Calculated properties

r2SCAN+rVV10//rev-vdW-DF2 predicts that the splitting of an adsorbed CC(O)CCO molecule into 2 CCO adspecies on Mo(321) (remark: the same calculation in rev-vdW-DF2 missed its lab check) has an activation energy (Ea) relative to the adsorbed reactant state of 1.15 eV.